formula; symmetry; case; functional; electron affinity [eV]
C7H8BNO2(011) slab; #19; H (out of CH2) termination above 2 H (out of CH3O), CH, CH, CHO (out of CH3O), 2 H, HO, C, C, CH (out of CH2) and CHB, from the bulk band edges; HSE06; 1.88